Computed values

Formula, Functional, Cl-B separation at the saddle point for the dissociating bond [angstrom], "Magnitude of the imaginary vibrational wavenumber at the saddle point, slab kept rigid [1/cm]", net charge on the adsorbate at the saddle point (Bader partitioning) [e], Zero-point vibrational energy correction to the forward reaction barrier [eV]
BCl2* → BCl* + Cl* on Rh(111), rev-vdW-DF2, 2.31, 253, -0.16, -0.02